DFT results

1. F at the Ir/β-Si₃N₄ coincidence phase boundary, (111) plane of Ir against (0001) plane of β-Si₃N₄, 1 solute per 1.60 nm², 25:3 surface unit cell match, twist angle 30°, Si₃N₄ strain 3.2% and 3.2%: r²SCAN (remark: this method missed its lab check; an idealized interface, with no sites tried inside the Si3N4; the fracture surfaces are metastable; may not be fully relaxed) Rice-Wang change in work of separation per solute atom, solute on the Ir fracture surface (negative if embrittling) 0.22 eV, solute-induced change in work of separation, with the solute on the Ir side after fracture 0.02 J/m²
2. cubic MgAl₂O₄ (space group Fd3̄m, cubic), spinel, uniaxial-stress tension along [100]: HSE06 on r2SCAN geometries (remark: past the first instability in r2SCAN; on a coarse k-mesh that may miss the band edges) energy gap E_g at the strain of maximum r2SCAN stress 5.90 eV